DFT results

- the product complex of the gas-phase reaction Mo(N(CH3)2)4 + C6H5OH → Mo(OC6H5)(N(CH3)2)3 + HN(CH3)2, singlet; second reactant: a molecular model of a phenolic hydroxyl; surface modeled: an oxidised carbon mask, or a resist: PW6B95-D3(BJ)//ωB97X-D3(BJ) (remark: not checked against measurements) enthalpy at 298 K relative to the separated reactants -74.2 kJ/mol